Calculations on the B2(a) → 2 B(a) step on a NiSi2(111) slab with Si termination with RPBE//rev-vdW-DF2 (remark: not checked against measurements) yield a reaction energy at infinite separation of the adsorbed species of 0.99 eV.